Computed values

1. HfSiCSn in Pmm2: DFT (PBEsol) calculated band gap 0.0 eV
2. C2HCl5 in Pnma: LC-ωPBE calculated band gap 12.4 eV
3. Ni2Ag2Cu3Al3 in Cm, at 9 GPa: DFT-LDA calculated band gap 0.0 eV
4. Sr₂MnBr₆ in R-3, constrained to the Ca₂MnBr₆ lattice: vdW-DF-C09 calculated band gap 2.0 eV